Relaxed structures from a DFT study of Au on B's site at the B core of the 90° Shockley partial in BAs (F-43m)

They can include metastable forms and reference structures, such as a clean host or a free molecule. Learned potentials proposed many of the starting structures, and made any amorphous part.

The defect in the dipole's cell (As288AuB287, charge +1, net moment 1 μB), relaxed in r2SCAN:
576
Lattice="16.5858 -16.6472 0.0114 18.557 16.6472 -0.0169 0 0 13.5337" pbc="T T T"
As 17.328 -14.205 0.027
B 19.239 -13.493 0.03
As 13.287 -11.444 0.018
As 19.152 -11.422 0.02
B 15.239 -10.741 0.019
B 21.067 -10.699 0.016
As 9.283 -8.681 0.018
As 15.205 -8.66 0.012
As 21.04 -8.646 0.01
B 17.163 -7.968 0.012
As 17.182 -5.892 0.008
As 22.987 -5.911 0.002
B 24.933 -5.256 0.018
B 7.262 -5.18 0.013
B 13.268 -5.181 0.002
B 19.145 -5.202 0.006
As 24.966 -3.206 0.028
As 7.2 -3.089 0.01
As 19.227 -3.128 0.003
B 3.22 -2.428 0.029
B 15.361 -2.42 0.001
As 15.569 -0.346 0.004
B 0.99 0.355 0.037
B 17.556 0.351 -0.002
As 17.789 2.423 0.001
As 29.998 2.375 0.017
As 6.476 2.513 0.018
B 25.823 3.015 0.034
B 19.78 3.119 0.001
B 31.938 3.127 0.012
As 25.848 5.133 0.015
As 14.08 5.241 -0.002
As 19.888 5.194 0.002
B 27.84 5.844 0.005
B 16.025 5.909 -0.001
B 21.871 5.875 0.007
As 10.25 7.983 -0.007
As 16.054 7.968 0.002
As 21.905 7.961 0.005
B 12.19 8.638 0.012
B 17.996 8.662 0
B 23.876 8.652 0.011
As 12.184 10.678 0.03
As 17.978 10.732 0.001
As 23.861 10.749 0.006
B 14.105 11.373 -0.005
B 19.916 11.433 0.002
As 19.841 13.509 0.004
B 15.943 14.178 -0.006
B 26.909 -2.582 0.108
As 2.995 -0.338 0.075
Au 11.215 0.321 0.078
B 6.735 0.443 0.106
As 27.215 -0.587 0.41
B 9.567 0.622 1.377
As 29.491 -0.557 1.545
As 10.303 -3.025 1.615
As 9.244 2.612 1.608
As 14.409 -14.215 1.712
B 16.335 -13.502 1.717
As 16.238 -11.431 1.709
As 22.035 -11.387 1.702
B 12.257 -10.786 1.708
B 18.172 -10.731 1.709
As 12.238 -8.675 1.7
As 18.138 -8.66 1.703
As 23.929 -8.64 1.681
B 8.29 -7.971 1.712
B 14.214 -7.975 1.704
B 20.079 -7.96 1.702
B 25.873 -7.998 1.696
As 25.874 -5.97 1.704
As 14.234 -5.882 1.701
As 20.097 -5.897 1.697
As 8.289 -5.848 1.703
B 16.216 -5.198 1.7
B 22.046 -5.215 1.695
B 10.278 -5.138 1.66
As 4.248 -3.102 1.722
As 16.299 -3.118 1.699
As 22.114 -3.15 1.694
B 29.704 -2.582 1.696
B 24.066 -2.489 1.711
B 6.209 -2.365 1.736
B 12.382 -2.409 1.689
B 18.288 -2.427 1.694
As 18.483 -0.354 1.681
As 24.239 -0.406 1.679
B 20.485 0.343 1.661
B 33.232 0.346 1.686
B 14.656 0.364 1.698
As 14.879 2.439 1.692
As 20.742 2.412 1.684
As 3.636 2.457 1.716
B 28.872 2.981 1.704
B 16.851 3.123 1.69
B 22.779 3.076 1.688
B 5.509 3.206 1.708
B 11.149 3.295 1.698
As 28.828 5.118 1.696
As 16.96 5.197 1.692
As 22.857 5.166 1.694
As 11.19 5.316 1.7
B 24.858 5.831 1.716
B 13.135 5.928 1.695
B 18.924 5.89 1.693
B 7.357 5.978 1.653
As 13.155 7.97 1.703
As 18.964 7.967 1.694
As 24.877 7.951 1.704
B 15.088 8.654 1.695
B 20.924 8.662 1.695
As 15.073 10.71 1.696
As 20.911 10.746 1.695
B 16.994 11.417 1.692
B 22.867 11.456 1.698
As 16.921 13.485 1.687
B 18.832 14.199 1.693
As 18.619 16.29 1.701
B 27.805 -5.319 1.753
As 27.801 -3.292 1.797
B 3.969 0.38 1.777
As 26.739 2.314 1.774
As 12.707 -0.359 1.869
As 6.048 -0.261 1.894
B 26.195 0.285 1.936
As 9.773 -0.266 3.203
B 9.381 -2.326 3.321
As 32.28 -0.385 3.345
B 23.305 0.307 3.34
B 30.238 0.31 3.317
B 8.312 3.331 3.308
As 8.313 5.337 3.342
As 17.331 -14.205 3.408
B 19.239 -13.49 3.415
As 13.282 -11.452 3.397
As 19.15 -11.424 3.402
B 15.237 -10.748 3.398
B 21.067 -10.715 3.399
As 9.279 -8.688 3.4
As 15.206 -8.667 3.393
As 21.037 -8.66 3.392
B 11.25 -7.963 3.389
B 17.163 -7.972 3.393
B 22.967 -7.975 3.38
As 17.184 -5.897 3.388
As 22.973 -5.937 3.385
As 11.258 -5.847 3.376
B 24.915 -5.314 3.39
B 13.257 -5.186 3.4
B 19.144 -5.203 3.388
B 7.305 -5.121 3.404
As 24.931 -3.296 3.394
As 30.643 -3.209 3.407
As 13.32 -3.095 3.415
As 19.227 -3.132 3.382
As 7.287 -2.986 3.406
B 3.2 -2.433 3.406
B 15.342 -2.416 3.394
B 21.189 -2.444 3.381
As 21.353 -0.369 3.364
As 2.973 -0.341 3.424
As 15.54 -0.339 3.422
B 0.996 0.356 3.395
B 17.56 0.354 3.392
As 17.792 2.425 3.382
As 23.714 2.364 3.41
As 29.966 2.383 3.377
As 12.009 2.473 3.377
As 6.45 2.571 3.422
B 13.962 3.137 3.384
B 19.787 3.116 3.378
B 31.926 3.115 3.379
As 25.842 5.126 3.433
As 14.057 5.206 3.386
As 19.892 5.194 3.382
B 27.839 5.834 3.396
B 16.008 5.888 3.384
B 21.877 5.877 3.384
B 10.241 5.983 3.387
As 10.249 8.005 3.39
As 16.045 7.954 3.385
As 21.913 7.969 3.385
B 12.194 8.641 3.4
B 17.988 8.653 3.385
B 23.889 8.669 3.391
As 12.19 10.673 3.42
As 17.973 10.725 3.384
As 23.884 10.78 3.388
B 14.103 11.384 3.395
B 19.909 11.426 3.385
As 19.83 13.501 3.383
B 15.941 14.18 3.377
B 26.828 -2.593 3.505
B 11.749 0.383 3.484
B 25.813 3.007 3.475
B 6.914 0.579 3.743
As 26.517 -0.591 3.808
B 8.533 0.573 4.52
As 24.228 -0.562 4.924
B 33.222 0.345 5.049
As 9.173 2.541 4.959
As 14.393 -14.22 5.091
B 16.325 -13.51 5.097
As 16.232 -11.437 5.092
As 22.029 -11.38 5.103
B 12.282 -10.755 5.09
B 18.168 -10.737 5.093
As 12.254 -8.662 5.08
As 18.134 -8.667 5.086
As 23.93 -8.635 5.075
B 8.288 -7.973 5.093
B 14.225 -7.973 5.085
B 20.073 -7.97 5.083
B 25.87 -7.978 5.09
As 8.288 -5.852 5.091
As 14.245 -5.89 5.082
As 20.088 -5.911 5.079
As 25.873 -5.95 5.096
B 27.809 -5.303 5.123
B 16.223 -5.2 5.079
B 22.032 -5.238 5.075
B 10.274 -5.139 5.074
As 22.085 -3.19 5.073
As 4.22 -3.124 5.092
As 16.312 -3.122 5.076
As 10.289 -3.022 5.059
B 24.025 -2.575 5.07
B 29.663 -2.506 5.087
B 6.153 -2.37 5.096
B 12.338 -2.359 5.117
B 18.297 -2.427 5.073
As 18.495 -0.352 5.075
As 29.482 -0.412 5.056
B 20.475 0.348 5.061
B 3.835 0.373 5.135
B 14.576 0.37 5.133
As 14.881 2.438 5.082
As 20.73 2.418 5.075
As 3.627 2.462 5.101
B 16.856 3.121 5.073
B 22.748 3.098 5.079
B 28.954 3.084 5.096
B 5.505 3.223 5.113
B 11.116 3.186 5.061
As 11.17 5.245 5.065
As 16.96 5.195 5.075
As 22.847 5.18 5.081
As 28.879 5.171 5.084
B 13.117 5.903 5.078
B 18.925 5.886 5.074
B 24.845 5.855 5.1
B 7.357 5.978 5.051
As 13.146 7.953 5.086
As 18.963 7.962 5.076
As 24.871 7.962 5.087
B 15.084 8.639 5.077
B 20.922 8.654 5.077
As 15.075 10.693 5.077
As 20.904 10.737 5.076
B 16.993 11.416 5.075
B 22.855 11.441 5.079
As 16.925 13.488 5.071
B 18.839 14.199 5.075
As 18.632 16.291 5.065
As 27.8 -3.272 5.158
As 5.783 -0.287 5.201
As 26.987 2.347 5.164
As 12.495 -0.265 5.254
B 27.531 0.307 5.325
As 8.645 -0.262 6.468
B 9.13 -2.33 6.679
As 21.436 -0.378 6.718
B 23.487 0.307 6.694
B 30.416 0.304 6.717
As 23.754 2.374 6.741
B 8.335 3.271 6.685
As 8.314 5.296 6.729
As 17.324 -14.206 6.795
B 19.233 -13.494 6.799
As 13.288 -11.447 6.784
As 19.149 -11.422 6.788
B 15.241 -10.746 6.784
B 21.063 -10.697 6.785
As 9.282 -8.683 6.785
As 15.209 -8.669 6.777
As 21.038 -8.644 6.778
B 11.257 -7.971 6.77
B 17.164 -7.971 6.777
B 22.972 -7.952 6.765
As 11.275 -5.865 6.753
As 17.186 -5.896 6.772
As 22.986 -5.907 6.771
B 24.932 -5.253 6.785
B 7.256 -5.174 6.782
B 13.27 -5.19 6.767
B 19.147 -5.203 6.77
As 24.966 -3.204 6.794
As 30.645 -3.224 6.762
As 7.186 -3.082 6.78
As 13.351 -3.104 6.763
As 19.232 -3.13 6.766
B 3.212 -2.43 6.798
B 15.364 -2.42 6.763
B 21.202 -2.447 6.761
As 32.359 -0.377 6.751
As 2.98 -0.34 6.843
As 15.589 -0.344 6.767
B 0.982 0.354 6.806
B 17.569 0.351 6.755
As 17.794 2.424 6.765
As 29.998 2.375 6.784
As 6.481 2.494 6.79
As 12.06 2.556 6.782
B 25.823 3.014 6.8
B 19.783 3.119 6.765
B 31.938 3.125 6.779
B 13.998 3.179 6.766
As 25.848 5.132 6.782
As 14.075 5.23 6.77
As 19.888 5.194 6.768
B 27.84 5.842 6.772
B 16.019 5.904 6.767
B 21.871 5.875 6.773
B 10.244 5.954 6.753
As 10.249 7.984 6.76
As 16.052 7.964 6.77
As 21.905 7.961 6.772
B 12.19 8.641 6.779
B 17.993 8.66 6.768
B 23.874 8.652 6.778
As 12.183 10.679 6.797
As 17.976 10.73 6.768
As 23.858 10.749 6.773
B 14.106 11.374 6.761
B 19.914 11.431 6.769
As 19.837 13.507 6.772
B 15.944 14.179 6.761
B 26.909 -2.581 6.874
B 6.718 0.397 6.88
B 11.599 0.57 7.034
As 27.215 -0.586 7.177
B 9.951 0.572 7.769
As 29.492 -0.556 8.312
As 9.326 2.55 8.305
As 23.927 -8.639 8.448
B 10.284 -5.131 8.417
As 10.311 -3.011 8.358
B 12.398 -2.364 8.429
As 18.505 -0.355 8.436
As 24.238 -0.406 8.446
B 20.497 0.343 8.421
As 20.746 2.412 8.449
B 11.178 3.313 8.444
B 7.354 5.979 8.415
As 14.408 -14.216 8.481
B 16.333 -13.503 8.486
As 16.237 -11.432 8.478
As 22.034 -11.39 8.466
B 12.257 -10.788 8.474
B 18.171 -10.731 8.477
As 12.24 -8.679 8.465
As 18.138 -8.66 8.47
B 8.292 -7.967 8.477
B 14.218 -7.985 8.465
B 20.078 -7.959 8.469
B 25.87 -7.993 8.459
As 25.873 -5.967 8.47
As 14.242 -5.899 8.458
As 20.097 -5.896 8.465
As 8.293 -5.841 8.466
B 27.805 -5.317 8.52
B 16.221 -5.204 8.462
B 22.045 -5.213 8.463
As 4.242 -3.105 8.491
As 16.311 -3.124 8.457
As 22.114 -3.148 8.461
B 29.704 -2.582 8.463
B 24.066 -2.488 8.479
B 6.196 -2.366 8.507
B 18.297 -2.429 8.454
As 12.747 -0.288 8.461
B 33.232 0.346 8.456
B 3.951 0.378 8.549
B 14.712 0.365 8.462
As 26.738 2.314 8.542
As 14.905 2.441 8.454
As 3.632 2.456 8.482
B 28.872 2.98 8.471
B 16.866 3.128 8.457
B 22.781 3.077 8.455
B 5.506 3.202 8.464
As 28.828 5.117 8.462
As 16.966 5.199 8.458
As 22.858 5.168 8.461
As 11.203 5.317 8.455
B 24.86 5.833 8.483
B 13.141 5.94 8.459
B 18.928 5.892 8.459
As 13.159 7.976 8.468
As 18.966 7.968 8.46
As 24.878 7.953 8.47
B 15.09 8.658 8.461
B 20.924 8.662 8.462
As 15.074 10.713 8.463
As 20.91 10.745 8.463
B 16.995 11.419 8.459
B 22.864 11.455 8.466
As 16.921 13.486 8.455
B 18.832 14.199 8.462
As 18.618 16.29 8.473
As 27.801 -3.291 8.564
As 6.01 -0.268 8.655
B 26.194 0.285 8.703
As 9.879 -0.237 9.791
B 8.337 3.294 10.02
B 22.967 -7.975 10.146
As 11.265 -5.845 10.131
B 13.268 -5.193 10.14
As 13.342 -3.112 10.128
B 15.363 -2.419 10.148
B 21.189 -2.443 10.149
B 9.415 -2.298 10.06
As 21.353 -0.368 10.132
As 32.279 -0.384 10.113
B 23.305 0.307 10.108
B 30.237 0.31 10.084
B 11.842 0.385 10.116
B 17.598 0.351 10.145
As 17.805 2.425 10.146
As 29.966 2.383 10.145
As 12.038 2.48 10.117
B 13.982 3.147 10.143
B 19.793 3.118 10.145
B 31.926 3.116 10.147
As 14.066 5.212 10.146
As 19.896 5.196 10.148
As 8.323 5.314 10.081
B 16.014 5.893 10.149
B 10.241 5.989 10.128
As 10.248 8.008 10.149
B 15.941 14.18 10.145
As 17.331 -14.205 10.178
B 19.238 -13.489 10.18
As 13.282 -11.452 10.165
As 19.149 -11.424 10.17
B 15.237 -10.747 10.166
B 21.067 -10.715 10.163
As 9.281 -8.686 10.165
As 15.206 -8.667 10.161
As 21.036 -8.66 10.159
B 11.252 -7.961 10.152
B 17.163 -7.972 10.16
As 17.184 -5.896 10.155
As 22.972 -5.937 10.153
B 24.914 -5.313 10.157
B 19.144 -5.202 10.155
B 7.313 -5.112 10.168
As 24.93 -3.295 10.162
As 30.643 -3.208 10.174
As 19.227 -3.131 10.15
As 7.304 -2.973 10.165
B 3.201 -2.433 10.176
As 2.974 -0.341 10.198
As 15.612 -0.342 10.155
B 0.996 0.357 10.17
As 23.714 2.365 10.178
As 6.46 2.566 10.167
B 25.813 3.008 10.243
As 25.843 5.127 10.2
B 27.839 5.835 10.163
B 21.88 5.88 10.151
As 16.049 7.957 10.15
As 21.915 7.972 10.151
B 12.194 8.642 10.164
B 17.991 8.656 10.152
B 23.892 8.673 10.157
As 12.19 10.674 10.186
As 17.974 10.727 10.151
As 23.889 10.785 10.153
B 14.103 11.385 10.161
B 19.91 11.428 10.153
As 19.831 13.502 10.152
B 26.827 -2.593 10.272
B 6.919 0.568 10.457
As 26.515 -0.59 10.577
B 8.575 0.593 11.121
As 24.226 -0.563 11.693
As 9.177 2.543 11.696
As 12.254 -8.657 11.846
As 23.934 -8.644 11.834
As 14.243 -5.881 11.842
As 20.087 -5.91 11.848
B 16.222 -5.198 11.846
B 22.031 -5.238 11.843
B 10.285 -5.131 11.83
As 22.083 -3.189 11.842
As 16.311 -3.121 11.842
As 10.323 -3.012 11.797
B 24.023 -2.575 11.839
B 12.4 -2.396 11.82
B 18.297 -2.426 11.843
As 18.496 -0.351 11.848
As 29.481 -0.412 11.823
As 12.685 -0.333 11.778
B 20.475 0.349 11.834
B 33.221 0.345 11.818
B 14.664 0.359 11.84
As 14.894 2.437 11.835
As 20.73 2.419 11.845
B 16.862 3.124 11.838
B 22.749 3.099 11.848
B 11.111 3.206 11.779
As 16.966 5.199 11.84
As 22.847 5.181 11.849
As 11.168 5.268 11.81
B 13.121 5.905 11.837
B 18.929 5.889 11.841
B 7.366 5.964 11.801
As 18.966 7.965 11.842
B 15.086 8.64 11.842
B 20.925 8.657 11.844
As 15.075 10.694 11.843
As 20.908 10.74 11.843
B 16.994 11.417 11.842
B 22.861 11.444 11.845
As 16.925 13.489 11.839
B 18.839 14.2 11.843
As 18.631 16.291 11.834
As 14.393 -14.219 11.859
B 16.326 -13.508 11.866
As 16.232 -11.435 11.861
As 22.033 -11.38 11.862
B 12.281 -10.752 11.857
B 18.168 -10.735 11.86
As 18.133 -8.665 11.854
B 8.291 -7.97 11.858
B 14.223 -7.966 11.851
B 20.073 -7.969 11.85
B 25.871 -7.982 11.853
As 25.873 -5.952 11.863
As 8.297 -5.847 11.853
B 27.809 -5.304 11.889
As 27.799 -3.273 11.926
As 4.231 -3.12 11.858
B 29.663 -2.506 11.854
B 6.173 -2.37 11.86
B 3.857 0.379 11.904
As 26.986 2.348 11.931
As 3.633 2.464 11.863
B 28.954 3.085 11.863
B 5.514 3.224 11.861
As 28.879 5.173 11.851
B 24.846 5.856 11.867
As 13.148 7.956 11.85
As 24.873 7.964 11.853
As 5.825 -0.282 11.954
B 27.53 0.307 12.092
As 8.733 -0.302 13.166
B 9.165 -2.364 13.446
B 8.334 3.271 13.442
B 11.257 -7.966 13.537
B 22.976 -7.958 13.529
As 11.274 -5.857 13.52
As 30.644 -3.225 13.529
As 13.352 -3.094 13.526
B 21.198 -2.447 13.531
As 21.431 -0.377 13.491
As 32.356 -0.377 13.518
B 23.483 0.307 13.464
B 30.414 0.305 13.484
As 23.753 2.374 13.509
As 12.042 2.692 13.515
B 14 3.182 13.521
As 8.316 5.298 13.489
B 10.246 5.95 13.517
